When the band of the Zn-O stretch of O bonded to Hf and Zn (mixed with the bend of OH bonded to Hf and Si; the lower in wavenumber of 2 such; one mode per cell) at the reacting site after the step Hf-O-H* + ZnEt2 → Hf-O-ZnEt* + C2H6 (earlier: HfCl4 binds at O-H and loses Cl as HCl, then H2O replaces the grafted group's Cl with OH, releasing HCl (three times)) on α-cristobalite SiO2(101) surface with 4.9 single silanol groups per nm² (1.6 nm² supercell) is calculated with GGA-PBEsol (remark: not checked against measurements; another conformer than in r2SCAN+rVV10; the product may have lower forms; less sure, as it couples to atoms that were held), the infrared intensity per cell for polarization perpendicular to the surface is 71 km/mol.
When the band of the Si-N stretch of NH2 bonded to Si (mixed with the motion of the slab's own bonds; one mode per cell) at the reacting site before the step N-H* + SiHCl3 → N-SiHCl2* + HCl on β-Si3N4(0001) with 6.0 NH2/nm² and 6.0 NH/nm² (1.5 nm² supercell) is calculated with rev-vdW-DF2 (remark: not checked against measurements), the infrared intensity per cell for polarization perpendicular to the surface is 17 km/mol.
We ran r²SCAN+rVV10 on the band of the twist of SiH2 bonded to Cl and Ge (one mode per cell) at the reacting site after the step SiH3Cl(g) → SiH2Cl* + H* (at neighbouring atoms of two dimers in one row (bare Si and bare Ge)) on clean Si(001)-(2×1) surface (2.4 nm² supercell) (remark: not checked against measurements; the product may have lower forms) and found that its infrared intensity per cell for polarization perpendicular to the surface is 0.0 km/mol.